Simulation summary

As1 Mg1 Pt5 (space group P4/mmm, tetragonal), (101)-oriented surface, Pt termination above Pt and MgAs and, on the other side, Pt termination above Pt and Pt | r2SCAN | surface energy averaged over both terminations: 1.87 J/m² | tensile surface stress averaged over both faces and all in-plane directions: 0.7 N/m
Cu2 In2 Mg1 S5 (space group Cm, monoclinic), (312)-oriented surface, Cu2 In2 Mg1 S5 termination above Cu2 In2 Mg1 S5 | r2SCAN | surface energy averaged over both terminations: 0.56 J/m² | tensile surface stress averaged over both faces and all in-plane directions: 0.1 N/m
In2 Rh4 Y1 Zn1 (space group P4/mmm, tetragonal), (101)-oriented surface, Rh termination above YZn and, on the other side, Rh termination above 2 In | r2SCAN | surface energy averaged over both terminations: 1.83 J/m² | tensile surface stress averaged over both faces and all in-plane directions: 2.0 N/m
Ca1 Sn1 Zn1 (space group P63mc, hexagonal), (10-10)-oriented surface, 2 Ca termination above ZnSn and, on the other side, ZnSn termination above ZnSn | r2SCAN | surface energy averaged over both terminations: 1.15 J/m² | tensile surface stress averaged over both faces and all in-plane directions: 0.3 N/m
cubic Laves phase ZrCo2, (100)-oriented surface, Zr termination above 2 Co and, on the other side, 2 Co termination above Zr | r2SCAN | surface energy averaged over both terminations: 2.43 J/m² | tensile surface stress averaged over both faces and all in-plane directions: 1.8 N/m
Gd5Y11O24 (space group P1), (01-1) surface, ending in GdO3 over 2 Y and, on the other side, ending in YO2 over O | r2SCAN | surface energy averaged over both terminations: 1.31 J/m² | position of filled surface states above the valence band edge: 0.27 eV | depth of empty surface states below the conduction band minimum: 0.67 eV | tensile surface stress averaged over both faces and all in-plane directions: 0.3 N/m
In3 Ir1 Pt1 Ti3 (space group P-6, hexagonal), (11-20)-oriented surface, half a plane of In termination above IrPt and, on the other side, half a plane of In termination above In | r2SCAN | surface energy averaged over both terminations: 1.65 J/m² | tensile surface stress averaged over both faces and all in-plane directions: 2.3 N/m
Au1 Sm1 Sn1 (space group P63mc, hexagonal), (10-12)-oriented surface, half a plane of Au termination above Sn | r2SCAN | surface energy averaged over both terminations: 1.08 J/m² | tensile surface stress averaged over both faces and all in-plane directions: 0.8 N/m
Ga7 In1 Sb8 (space group F-43m, cubic), (110)-oriented surface, Ga4Sb4 termination above InGa3Sb4 and, on the other side, InGa3Sb4 termination above Ga4Sb4 | r²SCAN+rVV10 | surface energy averaged over both terminations: 0.65 J/m² | tensile surface stress averaged over both faces and all in-plane directions: 0.5 N/m
MgCd2ZnTe4 (space group I-4), (102) surface, ending in Te over MgCd2ZnTe3 and, on the other side, ending in MgCd2ZnTe3 over Te | r²SCAN+rVV10 | surface energy averaged over both terminations: 0.41 J/m² | tensile surface stress averaged over both faces and all in-plane directions: 0.2 N/m
Sb3 Tb5 (space group P63/mcm, hexagonal), (0001)-oriented surface, Tb3Sb3 termination above 2 Tb and, on the other side, 2 Tb termination above Tb3Sb3 | r²SCAN+rVV10 | surface energy averaged over both terminations: 1.13 J/m² | tensile surface stress averaged over both faces and all in-plane directions: 1.1 N/m
Co4 O8 Sr1 (space group C2/m, monoclinic), (100)-oriented surface, 2 O termination above SrCo2 and, on the other side, 2 O termination above 2 Co | r²SCAN+U | surface energy averaged over both terminations: 1.16 J/m² | position of filled surface states above the valence band edge: 0.38 eV | depth of empty surface states below the conduction band minimum: 0.65 eV | tensile surface stress averaged over both faces and all in-plane directions: 1.2 N/m